{"formula": "MoCl4/Mo(110)", "xc": "optB88-vdW//rev-vdW-DF2", "remark": "the same calculation in rev-vdW-DF2 missed its lab check; some starts fell apart, so it may be short-lived", "adsorption energy E_ads (negative = bound) [eV]": -5.64, "formation energy (reference species: Mo(s), HCl(g), H2(g)) [eV]": -6.44}
{"formula": "BH2OC(CF3)(CHC(CF3)(O)) surface species on Rh(211)", "xc": "r2SCAN+rVV10//rev-vdW-DF2", "remark": "the same calculation in rev-vdW-DF2 missed its lab check; the slab's lower magnetic state isn't used", "adsorption energy E_ads (negative = bound) [eV]": -3.69, "formation energy relative to BH3(g), H2O(g), CH4(g), HF(g) and H2(g) [eV]": 5.29}
{"formula": "COS adsorbate on the clean (110) surface of tungsten", "case": "adsorbed as the whole molecule, 0.88 per square nanometre", "xc": "vdW-DF2", "remark": "the same calculation in r2SCAN+rVV10 missed its lab check; at best metastable, as a reacted form is lower in r2SCAN+rVV10", "adsorption energy (negative if bound) [eV]": -1.75}
{"formula": "H2O adsorbate on a hydroxylated In2O3(111) surface (bixbyite structure) with a bridging OH coverage of 3.4 per nm²", "case": "adsorbed as the whole molecule, 0.56 per square nanometre", "xc": "ωB97M-V//r2SCAN+rVV10", "remark": "not checked against measurements", "adsorption energy (negative if bound) [eV]": -1.07}
{"formula": "atomic Cl adsorbed on hydroxylated monoclinic HfO2(-111), with 2.3 terminal OH and 2.3 bridging OH per nm²", "case": "0.76/nm² coverage", "xc": "HSE06-D3//r2SCAN+rVV10", "remark": "not checked against measurements", "adsorption energy (negative if bound) [eV]": -1.21, "E_ads (vs. ½ Cl2) [eV]": 0.10}
{"formula": "SiH3Br/C54-TiSi2(111) (Si-terminated, Si precoverage 17.6 nm⁻²)", "case": "supercell area of 1.36 nm²", "xc": "rev-vdW-DF2", "remark": "this method missed its lab check on clean surfaces; the surface itself rearranges; the layer rearranges into a lower form than its reference; the layer has a lower arrangement that the search missed; the search may have missed a lower arrangement of the layer", "adsorption energy E_ads (negative = bound) [eV]": -0.44}
{"formula": "atomic H adsorbed on α-cristobalite SiO2(101) with 2.4 OSiMe3 and 2.4 OH per nm²", "case": "0.61/nm² coverage", "xc": "r2SCAN+rVV10", "remark": "not checked against measurements; one of several forms of this termination; at best metastable, as a reacted form is lower in r2SCAN+rVV10", "adsorption energy (negative if bound) [eV]": -0.12, "E_ads (vs. ½ H2) [eV]": 2.21}
{"formula": "adsorbed HN(CH3)2 on the Al-terminated γ-TiAl(110) surface", "xc": "r2SCAN+rVV10//rev-vdW-DF2", "remark": "the same calculation in rev-vdW-DF2 missed its lab check; the slab's lower magnetic state isn't used", "adsorption energy E_ads (negative = bound) [eV]": -1.26, "ΔE_f (vs. CH4(g), NH3(g), H2(g)) [eV]": 0.86}
{"formula": "atomic O adsorbed on fluorinated hexagonal La2O3(0001), with 15.0 F per nm²", "case": "0.83/nm² coverage", "xc": "HSE06-D3//r2SCAN+rVV10", "remark": "not checked against measurements; the clean slab may have lower forms; one of several forms of this termination; the surface is metastable, as it has a lower form; a bond of the surface opens", "adsorption energy (negative if bound) [eV]": -2.65, "E_ads (vs. ½ O2) [eV]": 0.07}
{"formula": "GeH4 adsorbate on a bare β-Ga2O3(010) slab", "case": "adsorbed as the whole molecule, 0.73 per square nanometre", "xc": "RPBE-D3//r2SCAN+rVV10", "remark": "not checked against measurements; the surface is metastable, as it has a lower form; at best metastable, as a reacted form is lower in r2SCAN+rVV10", "adsorption energy (negative if bound) [eV]": -0.48}
{"formula": "BCl3 on fluorinated alpha-Al2O3(0001) with 15.3 bridge-bonded F per nm²", "case": "adsorbed as the whole molecule, 0.73 per square nanometre", "xc": "RPBE-D3//r2SCAN+rVV10", "remark": "not checked against measurements", "adsorption energy (negative if bound) [eV]": -0.29}
{"formula": "HBr on Si(100)-(2×1) where every dimer carries one OH on one atom and one H on the other, the OH always on the same side of the row", "case": "adsorbed as the whole molecule, 0.85 per square nanometre", "xc": "CCSD(T)-corrected RPA+rSE//r2SCAN+rVV10", "remark": "not checked against measurements; at best metastable, as a reacted form is lower in r2SCAN+rVV10", "adsorption energy (negative if bound) [eV]": -0.37}
{"formula": "benzene adsorbed on amorphous Si2N2O with 1.7 NH2, 3.4 OH and 3.4 NH per nm²", "case": "adsorbed as the whole molecule, 0.85 per square nanometre", "xc": "RPBE-D3//r2SCAN+rVV10", "remark": "not checked against measurements; one small patch, and a learned potential made the glass; the surface is metastable, as it has a lower form", "adsorption energy (negative if bound) [eV]": -0.52}
{"formula": "HI adsorbed on Al/Co-terminated CoAl(110)", "xc": "rev-vdW-DF2", "remark": "this method missed its lab check", "adsorption energy E_ads (negative = bound) [eV]": -0.66}
{"formula": "adsorbed CH3NCH2 on Ni/Si-terminated NiSi(111)", "xc": "rev-vdW-DF2", "remark": "this method missed its lab check", "adsorption energy E_ads (negative = bound) [eV]": -2.44, "ΔE_f (vs. CH4(g), NH3(g), H2(g)) [eV]": 0.67}
{"formula": "Cr(CO)6 adsorbed on β-Si3N4(0001) with 6.0 NH2 and 6.0 NH per nm²", "case": "coverage 0.67 per nm², intact", "xc": "RPBE-D3//r2SCAN+rVV10", "remark": "not checked against measurements", "adsorption energy (negative if bound) [eV]": -0.43}
{"formula": "HCl adsorbed on Si-terminated tetragonal MoSi2(112) precovered with 4.8 Cl per nm²", "case": "1.24 nm² cell", "xc": "r2SCAN+rVV10//rev-vdW-DF2", "remark": "the same calculation in rev-vdW-DF2 missed its lab check on clean surfaces", "adsorption energy E_ads (negative = bound) [eV]": -0.24, "weakening of adsorption relative to the clean surface (positive if weaker) [eV]": 0.05}
{"formula": "hexafluoroacetylacetone (enol) adsorbed on bare TiN(100)", "case": "adsorbed as the whole molecule, 0.86 per square nanometre", "xc": "rev-vdW-DF2", "remark": "the same calculation in r2SCAN+rVV10 missed its lab check; at best metastable, as a reacted form is lower in r2SCAN+rVV10", "adsorption energy (negative if bound) [eV]": -2.71}
{"formula": "Cu(hfac)2 adsorbed on Al-terminated θ-CuAl2(001)", "case": "hfac: hexafluoroacetylacetonate", "xc": "optB88-vdW//rev-vdW-DF2", "remark": "the same calculation in rev-vdW-DF2 missed its lab check", "adsorption energy E_ads (negative = bound) [eV]": -6.59, "formation energy relative to Cu(s), H2O(g), CH4(g), HF(g) and H2(g) [eV]": 13.35}
{"formula": "InMe3 adsorbed on a free monolayer of WS2", "case": "adsorbed as the whole molecule, 0.72 per square nanometre", "xc": "r2SCAN+rVV10", "remark": "not checked against measurements", "adsorption energy (negative if bound) [eV]": -0.56}
{"formula": "O adatom on clean Pd(111)", "case": "0.95/nm² coverage", "xc": "RPA@PBEsol//r2SCAN+rVV10", "adsorption energy (negative if bound) [eV]": -3.70}
{"formula": "(benzene)(1,3-cyclohexadiene)ruthenium adsorbed on bare monoclinic WO3(001)", "case": "adsorbed as the whole molecule, 0.92 per square nanometre", "xc": "r2SCAN+rVV10", "remark": "not checked against measurements; the gap nearly closes, so it's sensitive to the cell and method", "adsorption energy (negative if bound) [eV]": -1.28}
{"formula": "MoF6 adsorbed on Cl-terminated Ge(100)-(2×1) with one Cl per dimer atom", "case": "adsorbed as the whole molecule, 0.78 per square nanometre", "xc": "rev-vdW-DF2//r2SCAN+rVV10", "remark": "not checked against measurements; the gap nearly closes, so it's sensitive to the cell and method", "adsorption energy (negative if bound) [eV]": -0.20}
{"formula": "SiF2I2 adspecies on the Si-terminated (011) surface of PtSi (cell axes b < a < c)", "xc": "r2SCAN+rVV10//rev-vdW-DF2", "remark": "the same calculation in rev-vdW-DF2 missed its lab check", "adsorption energy E_ads (negative = bound) [eV]": -0.55, "E_form using HF, SiH4, HI and H2 gases as references [eV]": -4.54}
{"formula": "CO on the (0001) surface of ruthenium precovered with 5.9 nitrogen atoms per nm²", "case": "supercell area of 1.02 nm²", "xc": "rev-vdW-DF2", "remark": "this method missed its lab check on clean surfaces", "adsorption energy E_ads (negative = bound) [eV]": -1.93, "weakening of adsorption relative to the clean surface (positive if weaker) [eV]": 0.10}
{"formula": "HfCp(NMe2)3 adsorbed on a free monolayer of MoS2", "case": "coverage 0.72 per nm², intact", "xc": "rev-vdW-DF2//r2SCAN+rVV10", "remark": "not checked against measurements", "adsorption energy (negative if bound) [eV]": -0.71}
{"formula": "Si3H8 adsorbed on Si-terminated TaSi2(10-12)", "xc": "RPBE//rev-vdW-DF2", "remark": "the same calculation in rev-vdW-DF2 missed its lab check; some starts fell apart, so it may be short-lived", "adsorption energy E_ads (negative = bound) [eV]": -0.08, "formation energy relative to SiH4(g) and H2(g) [eV]": 0.12}
{"formula": "HfCl4 on clean 4H-SiC(11-20)", "case": "adsorbed as the whole molecule, 0.93 per square nanometre", "xc": "ωB97M-V//r2SCAN+rVV10", "remark": "the same calculation in r2SCAN+rVV10 missed its lab check", "adsorption energy (negative if bound) [eV]": -3.21}
{"formula": "Co(iPr-dad)2 adsorbed on Co/Si-terminated CoSi(100)", "case": "iPr-dad: 1,4-diisopropyl-1,4-diazabutadiene", "xc": "rev-vdW-DF2", "remark": "this method missed its lab check; an adsorbed state has a lower form, perhaps behind a barrier", "adsorption energy E_ads (negative = bound) [eV]": -2.17, "formation energy relative to Co(s), CH4(g), NH3(g) and H2(g) [eV]": 13.86}
{"formula": "atomic Cl adsorbed on Si-terminated tetragonal WSi2(112) precovered with 14.5 Si per nm²", "case": "1.24 nm² cell", "xc": "rev-vdW-DF2", "remark": "this method missed its lab check on clean surfaces; the surface itself rearranges; the search may have missed a lower arrangement of the layer", "adsorption energy E_ads (negative = bound) [eV]": -3.84, "weakening of adsorption relative to the clean surface (positive if weaker) [eV]": -0.02}
{"formula": "HfI4 adsorbate on a bare β-Mo2N(001) slab", "case": "adsorbed as the whole molecule, 0.69 per square nanometre", "xc": "rev-vdW-DF2", "remark": "the same calculation in r2SCAN+rVV10 missed its lab check; the surface is metastable, as it has a lower form", "adsorption energy (negative if bound) [eV]": -4.57}
{"formula": "SiH(NMe2)3 adsorbed on bare amorphous InGaZnO4", "case": "adsorbed as the whole molecule, 0.86 per square nanometre", "xc": "rev-vdW-DF2//r2SCAN+rVV10", "remark": "not checked against measurements; one small patch, and a learned potential made the glass; at best metastable, as a reacted form is lower in r2SCAN+rVV10; a bond of the surface opens", "adsorption energy (negative if bound) [eV]": -2.34}